Computed values

Al1 As2 Ga3 In1 P3 (space group #21) by DFT (PBEsol) (remark: doubtful: it relaxed to a cell whose proportions differ from the given one's by over 8%) => calculated energy gap 1.09 eV
Ba1 I1 Te1 (space group #71), (010) surface, 13.0 Å film by SevenNet-0 (machine-learned potential) => surface formation energy 0.08 J m-2
famatinite-type InGa<sub>3</sub>N<sub>4</sub> by DFT (r2SCAN) => volume per atom 12.3 Å^3/atom
Ba2AgB2S6 (space group C2/m) by TM => density of states N(E) averaged over approximately E<sub>F</sub> ± 0.4 eV 0.140 states/eV per atom
C1 Ge4 Si5 (space group #82) by WC => calculated largest eigenvalue gap in the neighborhood of the Fermi level 0.531 eV, calculated HOMO-LUMO energy gap ΔE<sub>HL</sub> 0.531 eV
sillimanite (Al2SiO5) (space group Pnma), Pt substituting for Al (6-fold site), 1 in 8 by DFT (PBEsol) => substitution energy 8.36 eV
Y2RuNi (space group P4/mmm), (110) surface, 11.9 Å film by hybrid DFT (HSE06) => calculated energy gap 0.00 eV
Pt2SSe2Te (space group P21), sheet, 2 layers by HSE12+SOC (remark: doubtful) => ionization potential 6.32 eV
C1 N1 Ta1 W1 (space group #187) by DFT (r2SCAN) => density of states N(E) averaged over approximately E<sub>F</sub> ± 0.2 eV 0.152 states/eV per atom
Zn-Cd-In-Ga compound Zn<sub>4</sub>CdIn<sub>3</sub>Ga<sub>4</sub> (space group #107) by DFT (LDA) (remark: doubtful: it includes the strain energy of another functional's geometry) => ΔE<sub>mix</sub> vs. P4/nmm ZnInGa and P4/nmm ZnCdGa 2.910 meV atom⁻¹
magnesium gold fluoride (MgAuF<sub>5</sub>) (space group #2), neutral vacancy on the F sublattice (site 1 of 3), 28-atom cell by DSH => calculated HOMO-LUMO energy gap ΔE<sub>HL</sub> 5.020 eV, total spin moment per cell 1 μB, maximum site-projected spin moment 0.701 μB
Co6 Ge4 Si1 Sn1 (space group #191) by DFT (LDA) (remark: doubtful) => density of states N(E) averaged over approximately E<sub>F</sub> ± 0.4 eV 0.564 states/eV per atom